Computed values

compound & space group & theory & energy above competing phases [meV/atom] \\
\hline
BeZn4HgTe6 & C222 & r2SCAN+rVV10 & 11 \\